- threefold-coordinated Si with two C and one N neighbours and an unpaired dangling bond, near the nitrided SiO$_2$/4H-SiC(11$\bar{2}$0) interface, 0.6 Å into the 4H-SiC from interface 1, total charge 0, reaction: Si• + NH3 → Si-NH2 + H: HSE06 + transition-state theory with a kT/h prefactor (remark: one path at one site in one model; the bonds that change differ from those named; not checked against measurements) log10(kf/s⁻¹) with zero-point energy correction at 125 °C -1.3, log10(kf/s⁻¹) with zero-point energy correction at 400 °C 4.7, decadic logarithm of the ZPVE-corrected rate constant of the reverse reaction in s⁻¹ at 125 °C 9.6, decadic logarithm of the ZPVE-corrected rate constant of the reverse reaction in s⁻¹ at 400 °C 11.2